Calculated properties

- hydroxylated wurtzite ZnO(0001) with a bridging OH density of 5.6 × 10¹⁴ cm⁻², Zr atom (in C6H18N3Zr; bonded to 3 N, and to 2 O of the surface) of the adsorbed product of the step O-H* + Zr(NMe2)4 → O-Zr(NMe2)3* + HNMe2, 0.92 nm⁻² coverage: PBEsol ΔSCF on r2SCAN+rVV10 geometries (remark: its lab check passed, but had no case like this; the slab has an unscreened polarization field; the slab's own field lowers the top's lines by roughly 0.2 eV against the substrate's; its calibration, in a metal, may not carry over; the product may have lower forms; less sure for a transition metal in a compound) core-level Zr 3d5/2 binding energy (from the vacuum level of the adsorbate-free surface, calibrated to one measured line) 183.51 eV
- WSi2, (3 3 -2) surface, C11b structure, unreconstructed, vicinal to (110), second lowest-energy edge termination in PBEsol at midway chemical potentials, whose least coordinated atom is Si with 5 neighbours, stoichiometric: LDA on rescaled PBEsol geometries (remark: not checked against measurements) work function 4.71 eV
- a free-standing (001) film of 6 cation layers cut from non-polar orthorhombic (Pbcn) HfO2, indexed on a 4.9 × 5.7 × 5.2 Å cell, bare: r2SCAN+rVV10 (remark: not checked against measurements) mean bond length of O bound to 2 cations (at the surface) 1.96 Å, mean Bader charge of O bound to 2 cations (at the surface) -1.26 e, mean bond length of O bound to 3 cations (at the surface) 2.14 Å, mean Bader charge of O bound to 3 cations (at the surface) -1.36 e
- second transition state for Si–O bond cleavage in Si(OH)3-OSiH3 (SiO2 cluster model) by HF in aqueous solution, 6 further explicit waters, etchant at 1 mol/L, associative path; at this point: H transfer: ωB97M-V/SMD//B3LYP-D4 Si-O Wiberg bond order (bond to the leaving group) 0.41, intrinsic atomic orbital charge on the central Si 1.91 e, intrinsic atomic orbital charge on the leaving O -0.90 e
- amorphous In-Ga-Zn oxide (In:Ga:Zn = 1:2:1), O atom (bonded to 1 Ga and 2 Zn at 1.82 to 2.04 Å), defect-free, quenched sample 3: LAK on r2SCAN geometries (remark: such values missed their lab check; a learned potential made the glass; the sign means little, as η is near 1) quadrupole coupling C_Q of ¹⁷O 4.14 MHz
- ZrN (zirconium nitride) (space group Fm-3m), randomly distributed substitutional Cl on N sites, defect-to-lattice-site ratio 2.9:100, corresponding to 6% of the nitrogen positions: PBEsol density 7.29 g/cm³, volume change from the perfect crystal with as many sites (uncertain by 0.5 points or more) 2.7 %
- wurtzite AlN doped with 8.33% Y on the cation sites, zero pressure, one Al44Y4N48 SQS: PBEsol longitudinal sound speed along c at open circuit 9.78 km/s
- RhAl (rhodium aluminide) (space group Pm-3m), fluorine trapped by the rhodium vacancy, fluorine absorbed from gaseous F2 at a site bordered by 2 Al, counting the cost of creating the vacancy by moving one Rh to its elemental phase: RPBE on rescaled r2SCAN geometries (remark: not checked against measurements) solution energy (without zero-point energy) 0.23 eV, solution energy (with zero-point energy from r2SCAN) 0.24 eV
- bare α-Al2O3(0001), band of the C-H stretch of CH3 bonded to Si (one mode per cell) at the reacting site after the step SiMe3(NMe2) → SiMe3* + NMe2*, 1.4 nm² cell: PBEsol (remark: such values missed their lab check in r2SCAN+rVV10; the product may have lower forms) harmonic wavenumber 3044 cm-1
- reaction Ru(C2H5)Cp(CO)2* → RuCp(CO)2* + C2H5* on Ru(0001): optB88-vdW//rev-vdW-DF2 (remark: the same calculation in rev-vdW-DF2 missed its lab check) activation barrier from the adsorbed reactant 0.49 eV, energy of the transition state relative to the gas-phase reactant -2.15 eV
- GaN (gallium nitride), pair made of a N vacancy and a P-for-N substitution, charge 0, spin 1/2, about Cs symmetry, nucleus: Ga with 4 N at 1.94 to 1.96 Å, 5.57 Å from the atom with the most spin, mean of 2 alike: r2SCAN on HSE06 geometries quadrupole coupling eQVzz/h of ⁶⁹Ga 5.29 MHz, net spin on the atom (in its Voronoi cell) 0.005 electrons
- Nb (niobium), single-crystalline, (110) top surface, I ∥ [1-11], specularity parameter p = 0 at all surfaces: r2SCAN + a Boltzmann size-effect model (remark: not checked against measurements; the phonons aren't converged) square-wire resistivity at 295 K (5 nm wide) 26.4 μΩ cm, square-wire resistivity at 295 K (10 nm wide) 22.9 μΩ cm, square-wire resistivity at 295 K (20 nm wide) 21.2 μΩ cm
- (110) face of bare tantalum, ordered monolayer of the thiol C4H10S (R-SH → RS* + ½ H2, R = butyl), 3.72 molecules per square nanometre, with 2 in the computational cell: rev-vdW-DF2 (remark: this kind of calculation missed its lab check) monolayer thickness (from the uncoated surface's top atom to the molecules', not counting H) 5.9 Å
- rhombohedral (R3m) InGaZnO4 in which 6.25% of the Zn is replaced by Si ([Si] = 7.7×10²⁰ cm⁻³), ordered uncharged dopants of point symmetry m, crystal with separate gallium and zinc layers, r2SCAN-optimized lattice of the undoped material, spin-orbit effects ignored: LAK on r2SCAN geometries (remark: not checked against measurements) dopant scattering potential for electrons (rms matrix element times cell volume, between states 0.60 Å⁻¹ apart and 1.09 eV from the band edge) 7 eV Å³
- H-terminated Si0.5Ge0.5(100)-(2×1) (one H per dimer atom), reaction Ge2H6 → GeH3* + GeH3* (opening one of the surface's Si-Ge bonds), supercell area of 1.22 nm²: optB88-vdW//r2SCAN+rVV10 (remark: not checked against measurements; one random arrangement of the alloy) reaction energy (from the separated reactants to the adsorbed products) 1.07 eV
- MoH(NH3)Cp2 adsorbed on Mo/N-terminated β-Mo2N(001): rev-vdW-DF2 (remark: this method missed its lab check) formation energy (against Mo(s), CH4(g), NH3(g) and H2(g)) 7.93 eV
- a-InGaZnO (In:Ga:Zn = 3:1:2) with one O atom replaced by N, 3-fold O site, pre-defect bonds to In of 2.07/2.13/2.15 Å: HSE06 (relaxed in HSE06) (remark: a learned potential made the glass; not checked against measurements, and a related check on crystals missed; the RPA puts such levels lower in energy; one site in one model; includes a lasting rearrangement of the glass) transition level below conduction band (+1/-1) 0.12 eV
- gas-phase dissociative ionization e⁻ + RuMe → Ru⁺ + CH3 + 2 e⁻: B2GP-PLYP-D3(BJ)//ωB97X-D3(BJ) (remark: not checked against measurements; an atom's spin-orbit lowering may be too small) thermochemical threshold energy at 0 K 9.37 eV
- amorphous phase of In-Ga-Zn-O with 4:2:3 cation stoichiometry, Zn atom (bonded to 4 O; 3.40 Å from the defect) at an O vacancy (charge 0; the missing O was bonded to 3 In and 1 Zn; nearest metals Zn at 1.8 Å, In at 2.1 Å, In at 2.6 Å, In at 2.7 Å and Ga at 3.1 Å): LAK on r2SCAN geometries (remark: such values missed their lab check; a learned potential made the glass) quadrupole coupling C_Q of ⁶⁷Zn 24.1 MHz
- amorphous Ta2O5 with a surface OH concentration of 4.7 per nm², reaction O-H* + TiCl4 → O-TiCl3* + HCl (first ligand exchange), surface supercell of 1.27 nm²: HSE06-D3(BJ)//r2SCAN+rVV10 (remark: not checked against measurements; one patch of a glass that a learned potential made) adsorption energy before reaction (negative if bound) -1.39 eV, reaction energy (from the separated reactants to the separated products) -0.89 eV, reaction energy (from the separated reactants to the separated products, at the best site found) -1.08 eV, reaction energy (from the separated reactants to the adsorbed products, before desorption) -1.36 eV, desorption energy of the gaseous product 0.48 eV
- rutile TiO2 with 2 Te for Ti in 8 formula units, one quasi-random cell, stress-free, space group Cm, the ideal rutile cell's axes a ≤ b: PBEsol (remark: not checked against measurements) lattice constant a 4.684 Å, lattice constant b 4.684 Å, lattice constant c 3.075 Å, volume per formula unit 33.73 Å³, largest deviation of a cell angle from 90° 0.1 degrees
- SiO2(101) (α-cristobalite) with a surface hydroxyl density of 4.9 nm⁻² in the form of single silanols, etch step (*CH2)2(*O)SiF + CH3F(g) → (*CH2)(*O)SiF2 + *CH2(CH3) (CH3F breaking the Si-C back bond; CH2 in place of two of the site's O neighbours), cell area 1.63 nm²: HSE06-D3(BJ)//r2SCAN+rVV10 (remark: r2SCAN+rVV10 missed its lab check on barriers) activation barrier (from the adsorbed state) 3.73 eV, transition-state energy (relative to the separated reactants) 3.31 eV, reverse barrier 1.96 eV
- gas-phase silyl group transfer between SiH2Cl2 and Si2Cl6 producing SiHCl2SiCl3 and SiHCl3: ωB97X-D3(BJ) Si-Si distance (new bond in the first product) 2.31 Å, Si-Si Mayer bond order (new bond in the first product) 0.90, Hirshfeld charge on the Si at the reaction site in the first product 0.25 e, Si-H distance (new bond in the second product) 1.47 Å, Si-H Mayer bond order (new bond in the second product) 0.94, Hirshfeld charge on the Si in the second product 0.35 e
- gas-phase ion-pair formation e⁻ + AsEt → As⁻ + C2H5⁺ + e⁻: B2GP-PLYP-D3(BJ)//ωB97X-D3(BJ) (remark: not checked against measurements) thermochemical threshold energy at 0 K 9.57 eV
- Si2 on the Si-terminated (110) surface of Mo3Si: rev-vdW-DF2 net Bader charge on the adsorbate -0.27 e, work function change on adsorption (one adsorbate per 1.35 nm²) 0.05 eV, highest harmonic wavenumber of the adsorbate 306 cm-1
- amorphous phase of In-Ga-Zn-O with 10:1:1 cation stoichiometry, H atom (neighbours In at 2.00 Å (which has 5 O), In at 2.13 Å (5 O), In at 2.16 Å (4 O); nearest O at 2.63 and 2.76 Å) at an O vacancy holding two H (charge 0; as two H on metals; the missing O was bonded to 4 In; nearest metals In at 2.1 Å, In at 2.2 Å, In at 2.3 Å, In at 2.3 Å and In at 3.4 Å): r2SCAN (remark: such values missed their lab check, which had only other elements; a learned potential made the glass; the sign means little, as η is near 1) quadrupole coupling C_Q of ²H 0.027 MHz, field-gradient asymmetry η 1
- aqueous oxidation of the Si-Si bond of SiF-Si at a corner of a ten-atom cage cut from silicon and capped with H, as on a (111) face (a cluster model of silicon) by peracetic acid, reactants plus 3 explicit H2O, etchant conc. 1 M, multistep oxidative route: ωB97M-V/C-PCM//B3LYP-D4 (remark: this method missed its lab check) Gibbs energy of the reactant complex relative to the separated reactants (25 °C) 33.6 kJ/mol, Gibbs energy of the intermediate relative to the separated reactants (adduct, 25 °C) 82.0 kJ/mol, Gibbs energy of the second transition state relative to the separated reactants (Si-O forms, Si-Si breaks, O-O breaks and H transfer, 25 °C) 107.7 kJ/mol, Gibbs energy of the product complex relative to the separated reactants (25 °C) -473.2 kJ/mol
- gaseous IrS⁺, cation of: iridium monosulfide: ωB97M-V//ωB97X-D3(BJ) ground-state spin multiplicity 5
- amorphous InGaZnO4 with a low mass density of 4.75 g cm⁻³, In atom (bonded to 5 O; 3.65 Å from the defect) at an O vacancy holding one H (charge -1; as H on metal; the missing O was bonded to 2 In and 1 Zn; nearest metals In at 1.4 Å, In at 2.4 Å, Zn at 2.6 Å, Ga at 3.1 Å and In at 3.7 Å): HSE06 on r2SCAN geometries (remark: such values missed their lab check, which had only other elements; a learned potential made the glass; metals trap two of the electrons, and in HSE06 such forms are almost never as stable as charge +1) quadrupole coupling C_Q of ¹¹⁵In 363 MHz
- a-InGaZnO (In:Ga:Zn = 3:2:1) with one O atom replaced by Cl, O site with Ga–O = 1.82 Å, Zn–O = 1.88 Å and In–O = 2.14 Å before defect formation: HISS (remark: a learned potential made the glass; not checked against measurements; one site in one model) reaction energy of filling the O vacancy (negative if favourable) (from ½Cl2, charge 0 when empty and +1 when filled, Fermi level at the conduction band minimum) -1.71 eV, reaction energy of filling the O vacancy (negative if favourable) (from ½Cl2, charge +2 when empty and +1 when filled, Fermi level at the conduction band minimum) -2.35 eV
- the transition state in the aqueous cleavage of the Si-H bond of SiH(SiH3)2-H (a cluster model of silicon) by H3PO4, 3 further explicit waters, etchant at 1 mol/L, direct path with no adduct; at this point: Si-O forms, Si-H breaks and 2 H transfers: B3LYP-D4/C-PCM Si-H distance (bond to the leaving group) 1.752 Å, magnitude of the imaginary frequency 852 cm-1, Si-O distance (forming bond) 1.861 Å, angle between the forming bond and the bond to the leaving group 178 degrees
- the gas-phase ligand exchange Si(CH3)4 + AlH3 → SiH(CH3)3 + AlH2(CH3): CCSD(T)//ωB97X-D3(BJ) (remark: not checked against measurements) reaction enthalpy at 298 K 2.4 kJ/mol